* monoclinic Cu$_{10}$Hg$_3$Zn$_2$Sn$_5$S$_{20}$ (C2): r²SCAN mean Bader charge (Cu) 0.54 e, mean Bader charge (Hg) 0.56 e, mean Bader charge (Zn) 0.95 e, mean Bader charge (Sn) 1.52 e, mean Bader charge (S) -0.83 e
* orthorhombic K$_3$LiP$_2$O$_7$ (C222$_1$): r²SCAN elastic constant (C44) 22.7 GPa, elastic constant (C55) 24.7 GPa, elastic constant (C66) 27.2 GPa
* tetragonal Ni$_9$CuGa$_2$ (P4/mmm): r²SCAN mean Bader basin volume (Ni) 11.0 Å³, mean Bader basin volume (Cu) 10.6 Å³, mean Bader basin volume (Ga) 10.9 Å³
* orthorhombic MnCo$_6$In$_5$ (Cmmm): r²SCAN field gradient Vzz (Mn) 0.14 ×10²¹ V/m², field gradient's asymmetry (Mn) 0.64, quadrupole coupling size (Mn) 1.14 MHz, highest NQR line (Mn) 0.320 MHz